Simulation summary

Calculations on a film of Mg(0001) [P6₃/mmc] on PtSn₂(111) [Fm3̄m] with r2SCAN+rVV10 yield an interfacial work of separation of 1.15 J/m², a minimum atom–atom distance between film and substrate of 2.77 Å and an interfacial contact potential of -0.453 eV.
Calculations on a film of Fe₃Al₂Si₄(001) [Cmcm] on WC(101̄1) [P6̄m2] with r2SCAN+rVV10 yield an interfacial work of separation of 4.29 J/m², a minimum atom–atom distance between film and substrate of 1.94 Å and an interfacial contact potential of -0.182 eV.
Calculations on a film of CdTe(110) [F4̄3m] on InP(110) [F4̄3m] with r2SCAN+rVV10 yield an interfacial work of separation of 0.500 J/m², a minimum atom–atom distance between film and substrate of 2.50 Å and a dipole-induced potential shift at the interface of -0.0839 eV.
Calculations on a film of Bi₂Te₂S(0001) [R3̄m] on InN(0001)A [P6₃mc] with r2SCAN+rVV10 yield an interfacial work of separation of 0.832 J/m², a minimum atom–atom distance between film and substrate of 2.05 Å and a dipole-induced potential shift at the interface of 0.293 eV.
With r2SCAN+rVV10, we obtain for a film of Nb₃Ge(100) [Pm3̄n] on Ca₃VN₃(100) [Cmcm] (remark: this method failed a lab check: work of separation) an interfacial work of separation of 1.95 J/m².
Calculations on a film of InP(110) [F4̄3m] on SrIn₂P₂(101̄0) [P6₃/mmc] with r2SCAN+rVV10 yield an interfacial work of separation of 0.824 J/m², a minimum atom–atom distance between film and substrate of 2.55 Å and a dipole-induced potential shift at the interface of 1.02 eV.
With r2SCAN+rVV10, we obtain for a film of Gd₃Ga₅O₁₂(110) [Ia3̄d] on InAs(110) [F4̄3m] an interfacial work of separation of 1.04 J/m², a minimum atom–atom distance between film and substrate of 2.03 Å and a dipole-induced potential shift at the interface of -0.758 eV.
Calculations on a film of Zr(0001) [P6₃/mmc] on YSi₂(001) [I4₁/amd] with r2SCAN+rVV10 yield an interfacial work of separation of 3.50 J/m², a minimum atom–atom distance between film and substrate of 2.61 Å and an interfacial contact potential of -0.185 eV.
With r2SCAN+rVV10, we obtain for a film of Bi₂S₃(100) [Pnma] on Mg₂NF(101) [I4₁/amd] an interfacial work of separation of 0.513 J/m², a minimum atom–atom distance between film and substrate of 2.64 Å and a dipole-induced potential shift at the interface of 0.452 eV.
Calculations on a film of YAg(110) [Pm3̄m] on Cu(110) [Fm3̄m], lattice match 4 with r2SCAN+rVV10 yield an interfacial work of separation of 2.79 J/m², a minimum atom–atom distance between film and substrate of 2.57 Å and an interfacial contact potential of -1.11 eV.
With r2SCAN+rVV10, we obtain for a film of Ni(100) [Fm3̄m] on CaH₂(100) [Pnma] (remark: this method failed a lab check: work of separation) an interfacial work of separation of 2.24 J/m².
With r2SCAN+rVV10, we obtain for a film of Ba₂ZnO₃(001) [C2/c] on CuScO₂(112̄0) [P6₃/mmc] an interfacial work of separation of 1.37 J/m², a minimum atom–atom distance between film and substrate of 1.99 Å and a dipole-induced potential shift at the interface of -0.898 eV.
Calculations on a film of Tl(101̄1) [P6₃/mmc] on Ta(110) [Im3̄m], lattice match 2 with r2SCAN+rVV10 yield an interfacial work of separation of 2.15 J/m², a minimum atom–atom distance between film and substrate of 3.00 Å and an interfacial contact potential of -1.35 eV.
With r2SCAN+rVV10, we obtain for a film of BiNbO₄(010) [Pnna] on Ta₃N₅(110) [Cmcm] an interfacial work of separation of 0.968 J/m², a minimum atom–atom distance between film and substrate of 1.93 Å and a dipole-induced potential shift at the interface of -1.97 eV.
Calculations on Fm-3m CeO2(111) on P63/mmc GaSe(0001) with r2SCAN+rVV10 yield an interfacial work of separation of 0.438 J/m², a minimum atom–atom distance between film and substrate of 3.39 Å and a dipole-induced potential shift at the interface of 0.358 eV.
With r2SCAN+rVV10, we obtain for a film of Pd₃Te₂(110) [Cmcm] on MoS₂(0001) [P6₃/mmc] (remark: this method failed a lab check: work of separation) an interfacial work of separation of 0.427 J/m².
With r2SCAN+rVV10, we obtain for a film of Li(110) [Im3̄m] on YPd₃(110) [Pm3̄m], lattice match 3 an interfacial work of separation of 2.57 J/m², a minimum atom–atom distance between film and substrate of 2.40 Å and an interfacial contact potential of -1.20 eV.
With r2SCAN+rVV10, we obtain for a film of Ni₅Ge₃(100) [C2] on V₃B₂(100) [P4/mbm] an interfacial work of separation of 5.30 J/m², a minimum atom–atom distance between film and substrate of 2.01 Å and an interfacial contact potential of 0.639 eV.
Calculations on a film of CaCrO₄(100) [I4₁/amd] on CsCuO(010) [Cmcm] with r2SCAN+rVV10 yield an interfacial work of separation of 0.522 J/m², a minimum atom–atom distance between film and substrate of 2.80 Å and a dipole-induced potential shift at the interface of 3.23 eV.
With r2SCAN+rVV10, we obtain for a film of MnTiO₃(011̄2) [R3̄] on Ge₂ON₂(110) [Cmc2₁] an interfacial work of separation of 2.32 J/m², a minimum atom–atom distance between film and substrate of 1.78 Å and a dipole-induced potential shift at the interface of -0.599 eV.
With r2SCAN+rVV10, we obtain for Fm-3m Au(111) on R-3 BaSnF6(11-20) (remark: this method failed a lab check: work of separation) an interfacial work of separation of 0.367 J/m².
Calculations on a film of CsCl(110) [Pm3̄m] on ZnO(112̄0) [P6₃mc] with r2SCAN+rVV10 yield an interfacial work of separation of 0.475 J/m², a minimum atom–atom distance between film and substrate of 2.45 Å and a dipole-induced potential shift at the interface of -1.08 eV.
With r2SCAN+rVV10, we obtain for a film of Cu(100) [Fm3̄m] on CaNb₂O₆(010) [Pbcn] (remark: this method failed a lab check: work of separation) an interfacial work of separation of 1.03 J/m².
Calculations on P63mc CdS(10-10) on P21/m V2O5(001) with r2SCAN+rVV10 yield an interfacial work of separation of 0.273 J/m², a minimum atom–atom distance between film and substrate of 2.32 Å and a dipole-induced potential shift at the interface of -1.09 eV.
Calculations on a film of Nb(110) [Im3̄m] on Bi₂MgO₆(100) [P4₂/mnm] with r2SCAN+rVV10 (remark: this method failed a lab check: work of separation) yield an interfacial work of separation of 5.74 J/m².
Calculations on a film of ScAl₃C₃(0001) [P6₃/mmc] on CuAlO₂(112̄0) [R3̄m] with r2SCAN+rVV10 yield an interfacial work of separation of 1.43 J/m², a minimum atom–atom distance between film and substrate of 2.05 Å and a dipole-induced potential shift at the interface of -0.534 eV.
Calculations on a film of Ca₂Ga₂O₅(010) [Ima2] on Al₂O₃(011̄2) [R3̄c] with r2SCAN+rVV10 yield an interfacial work of separation of 1.98 J/m², a minimum atom–atom distance between film and substrate of 1.81 Å and a dipole-induced potential shift at the interface of -0.494 eV.
With r2SCAN+rVV10, we obtain for a film of AlGaAs₂(100) [P4̄m2] [zincblende (110)] on SrF₂(110) [Fm3̄m] an interfacial work of separation of 1.14 J/m², a minimum atom–atom distance between film and substrate of 1.81 Å and a dipole-induced potential shift at the interface of 2.98 eV.
With r2SCAN+rVV10, we obtain for F-43m GaP(111)A on Fm-3m CaF2(111), fit 3 an interfacial work of separation of 0.706 J/m², a minimum atom–atom distance between film and substrate of 2.15 Å and a dipole-induced potential shift at the interface of 1.00 eV.
With r2SCAN+rVV10, we obtain for a film of SiTe₂(0001) [P3̄m1] on Ni₃P(110) [I4̄] an interfacial work of separation of 1.04 J/m², a minimum atom–atom distance between film and substrate of 2.46 Å and an interfacial contact potential of -0.399 eV.
With r2SCAN+rVV10, we obtain for a film of NbN(101̄0) [P6̄m2] on Pd₄S(110) [P4̄2₁c] an interfacial work of separation of 2.20 J/m², a minimum atom–atom distance between film and substrate of 2.07 Å and an interfacial contact potential of 0.804 eV.
Calculations on a film of Au(110) [Fm3̄m] on TlAsS₂(001) [P2₁/c], lattice match 2 with r2SCAN+rVV10 (remark: this method failed a lab check: work of separation) yield an interfacial work of separation of 0.842 J/m².